Computed values

We ran RPBE//rev-vdW-DF2 on Ti(CH$_3$)Cl$_3$ on Cl-precovered (8.8 nm⁻²) Al-terminated γ-TiAl(110) (1.37 nm² cell) (remark: the same calculation in rev-vdW-DF2 missed its lab check on clean surfaces; the surface itself rearranges; the layer rearranges into a lower form than its reference; an adsorbed state may be short-lived; the search may have missed a lower arrangement of the layer; may include a further rebuilding of the surface; the layer is metastable; it binds differently on the clean surface) and found that its change in adsorption energy from the clean surface (positive if weaker) is 1.56 eV. We ran transition-state theory on r²SCAN+rVV10 on the reaction H2O(g) → OH* + H* (dissociative adsorption; OH goes to the Sn atom and H to the Ge atom) at the two atoms of one dimer (bare Ge and bare Sn) on hydrogen-passivated (2×1) reconstruction of the germanium (001) surface, outside the reaction site (2.56 nm² cell) (remark: this method missed its lab check on barriers) and found that its log10 of the rate of crossing the barrier in s⁻¹ (from the gas at 1 Torr, per free site, 300 °C) is 0.0, its log10 of the rate of crossing the barrier in s⁻¹ (from the gas at 1 Torr, per free site, 400 °C) is 0.4, its log10 of the rate of crossing the barrier in s⁻¹ (from the gas at 1 Torr, per free site, 500 °C) is 0.7, its log10 of the rate constant of crossing the barrier in s⁻¹ (from the adsorbed state, 300 °C) is 5.1, its log10 of the rate constant of crossing the barrier in s⁻¹ (from the adsorbed state, 400 °C) is 6.1 and its log10 of the rate constant of crossing the barrier in s⁻¹ (from the adsorbed state, 500 °C) is 6.8. When a silver interstitial defect (Ag$_\text{i}$) in beta-Si$_3$N$_4$ (charge 0, spin 1/2, about C3h symmetry, nucleus: Si with 4 N at 1.73 to 1.74 Å, 6.05 Å from the atom with the most spin, mean of 6 alike) is calculated with HSE (remark: the isotropic part lacks core polarization), the isotropic ²⁹Si hyperfine coupling a is -2.15 MHz and the axial ²⁹Si hyperfine coupling b (A∥ = a + 2b) is -0.05 MHz. We ran r²SCAN+rVV10 on Pca21 HfO$_2$ with N replacing 1.56% of the anions and F replacing 1.56% of the anions (stress-free, Hf32O62NF cell, uniform polarization reversal with the polar and spacer layers swapping roles) (remark: this method missed its lab check; another path to the same state is lower; real films switch at far lower fields) and found that its intrinsic coercive field from the path's steepest slope (forward) is 18.0 MV/cm and its intrinsic coercive field from the path's steepest slope (backward) is 14.5 MV/cm.